DFT results

| Crystal | Symmetry | System | Method | Result |
|---|---|---|---|---|
| Ni2SnSb | R-3m, No. 166 | constrained to the Au2SnSb lattice | LDA | N(E) within ~0.2 eV of E_F 0.714 states/eV per atom; average v_F 5.224 10⁵ m/s |
| ZnGeO3 ilmenite | - | ε_biax = -2.4% in the (0001) plane | PBEsol | lowest optical-branch frequency at the BZ center (negative for an imaginary mode) 133.2 1/cm; ε_∞ (isotropic average) 4.340; directionally averaged long-wavelength refractive index 2.083; optical anisotropy Δn (n_e − n_o) -0.009 |
| ScPtSn | F-43m | - | r2SCAN | intrinsic resistivity at 300 K 28.7 uOhm cm |
| InGa3P2Bi2 | Amm2 | - | r2SCAN | atomic volume 27.1 Å³/atom |